First-principles data

harmonic transition-state theory on RPBE//rev-vdW-DF2 gives the reaction Rh(C2H4)2(Cp)* → Rh(cyclo[CCHCHCHCH])(C2H4)2* + H* on Rh(211) precovered with 7.3 CO per nm² (cell cross-section 1.78 nm^2) (remark: may be too fast, as any rise to the separated fragments isn't counted) a base-10 logarithm of the reaction probability per incident gas molecule at 300 °C, if not blocked by the layer of -33.6.